First-principles data

| formula | system | method | remark | result |
|---|---|---|---|---|
| a free-standing (-111) film of 6 cation layers cut from monoclinic (P21/c) Hf0.5Zr0.5O2 | Hf and Zr in alternate planes, bare, doped with 2 N for O and 1 O vacancy per 44 Å² cell, dopants in the outermost cation layer | r²SCAN+rVV10 | not checked against measurements | solution energy (taking up NH3 and giving off H2O) 2.800 eV per N; change on doping in the vacuum-level step (face near the dopants minus far face) -0.91 eV |
| freestanding (100)-oriented HfO2 thin film 6 cation layers thick, cut from the ferroelectric orthorhombic Pca2_1 phase | polar axis c, 1×2 cell, bare, doped with 2 N for O and 1 O vacancy per 51 Å² cell, dopants in the middle layers | r²SCAN on r²SCAN+rVV10 geometries | not checked against measurements; the doped film is only metastable | solution energy (taking up NH3 and giving off H2O) 3.422 eV per N; magnitude of the change on doping in the vacuum-level step 0.16 eV |